First-principles data

B4 Cr3 (Immm, #71), (001)-oriented surface, terminated by Cr over B by r²SCAN → specific surface energy 2.53 J/m^2
B20 AuBe, (100)-oriented surface, terminated by AuBe over AuBe by r²SCAN → specific surface energy 1.15 J/m^2